Simulation summary

[DFT (PBEsol)] (10-11)-oriented Se3 Ti2 surface (space group No. 167), thickness t = 10.3 Å: workfunction = 5.03 eV
[vdW-DF3-opt1] (10-10)-oriented O1 Sc2 Zr1 surface (space group No. 194), thickness t = 10.9 Å: workfunction = 3.17 eV
[HSE06 hybrid DFT] Au4 In1 Sr1 Zn1, (100)-oriented film, around 7 angstroms thick, outermost gold swapped out for copper: workfunction = 3.91 eV
[DFT (PBEsol)] (10-11)-oriented hexagonal iron germanide surface (space group No. 191), thickness t = 4.8 Å: workfunction = 4.79 eV
[SOGGA] (110)-oriented Ag1 Al1 Co1 Ti1 surface (space group No. 99), thickness t = 8.0 Å: workfunction = 4.17 eV
[r2SCAN meta-GGA] Y6MoSb2 (space group P-62m), (10-10) surface, 7.0 Å film: workfunction = 2.97 eV
[WC] (001)-oriented Au1 Sb1 Sn3 surface (space group No. 14), thickness t = 12.0 Å: workfunction = 3.94 eV
[HISS] Al3 Pd1 Si2 Y3, (10-10)-oriented film, about 12 Å thick, orientation given in the ordered crystal's axes, with gadolinium in place of the outermost yttrium: workfunction = 2.76 eV